Simulation summary

triclinic Hf15 N14 O10 Sn1 in P1
functional: r2SCAN
cell volume per atom: 12.9 A^3/atom

orthorhombic Hf2 Ni3 Si5 in Ibam
functional: r2SCAN
cell volume per atom: 13.6 A^3/atom

trigonal S16 Sn1 Ti9 in P-3m1
functional: r2SCAN
cell volume per atom: 20.0 A^3/atom

orthorhombic Li1 O4 Rb2 Ta1 in C222$_1$
functional: r2SCAN
cell volume per atom: 18.2 A^3/atom

Nb11WB12O in Pm, no spin
functional: r2SCAN
cell volume per atom: 11.3 A^3/atom

tetragonal Hf3 Pd8 Ta1 Ti2 in P4/mmm
functional: r2SCAN
cell volume per atom: 16.6 A^3/atom

Ag2In2TiTe4 in P42/mcm
functional: r2SCAN+rVV10
cell volume per atom: 31.3 A^3/atom

tetragonal Mg5 Rh3 Zr2 in P4/mmm
functional: r2SCAN
cell volume per atom: 19.1 A^3/atom

orthorhombic Ba1 Fe2 N4 Sr2 in Immm
functional: r2SCAN
cell volume per atom: 18.7 A^3/atom

orthorhombic Cu3 Ir1 in Pnma
functional: r2SCAN
cell volume per atom: 12.3 A^3/atom

cubic Os4 Si1 Ti3 in Im-3m
functional: r2SCAN
cell volume per atom: 14.1 A^3/atom

orthorhombic magnesium rubidium phosphate (RbMgPO$_4$) in Pnma, spin-restricted
functional: r2SCAN
cell volume per atom: 16.5 A^3/atom

triclinic Cs1 I5 Th2 in P-1
functional: r2SCAN+rVV10
cell volume per atom: 40.8 A^3/atom

Co2TiGe in Fm-3m
functional: r2SCAN
cell volume per atom: 12.2 A^3/atom

orthorhombic Ag1 Hg1 Pd2 in Amm2
functional: r2SCAN
cell volume per atom: 16.8 A^3/atom

triclinic Ag1 Lu11 O28 Ta4 in P1, spin-restricted
functional: r2SCANh
cell volume per atom: 12.6 A^3/atom

tetragonal Al4 Mg1 Sb5 in I-4
functional: r2SCAN
cell volume per atom: 30.3 A^3/atom

monoclinic Hf1 S4 V1 in P2/m
functional: r2SCAN+rVV10
cell volume per atom: 20.0 A^3/atom

orthorhombic Al1 Ge2 Ho2 in Immm
functional: r2SCAN
cell volume per atom: 20.9 A^3/atom

orthorhombic Ag3 Bi1 Cs6 Ta2 Te12 in Fddd
functional: r2SCAN+rVV10
cell volume per atom: 39.6 A^3/atom

tetragonal Ir1 Ni2 Pt2 in I4mm
functional: r2SCAN
cell volume per atom: 13.3 A^3/atom

tetragonal B1 C1 La2 in P4$_2$/m
functional: r2SCAN
cell volume per atom: 24.2 A^3/atom

NaBa4SiS4 in I-4
functional: r2SCAN
cell volume per atom: 33.2 A^3/atom

tetragonal ordered Cd$_{0.5}$Zn$_{0.5}$Se in P-4m2
functional: HSE06+D3
cell volume per atom: 24.8 A^3/atom

triclinic B1 Fe15 Ge1 Mn39 in P1
functional: r2SCAN
cell volume per atom: 12.9 A^3/atom

trigonal Ag1 In2 O4 Rb1 in P-3m1
functional: r2SCAN
cell volume per atom: 15.2 A^3/atom

rhombohedral In2 N1 Ti2 in R-3m
functional: r2SCAN
cell volume per atom: 16.5 A^3/atom

tetragonal Be4 Se5 Zn1 in I-4
functional: r2SCAN
cell volume per atom: 18.2 A^3/atom

In2Se in P63/mmc
functional: r2SCAN+rVV10
cell volume per atom: 27.4 A^3/atom

tetragonal ordered ZrSiSe$_{0.5}$S$_{0.5}$ in P4mm
functional: r2SCAN
cell volume per atom: 17.9 A^3/atom

Cs2Cu2MgZnTe4 in C222, orthorhombic
functional: HSEsol
cell volume per atom: 29.9 A^3/atom

NiB36N36 in C2/m
functional: vdW-DF-cx
cell volume per atom: 9.0 A^3/atom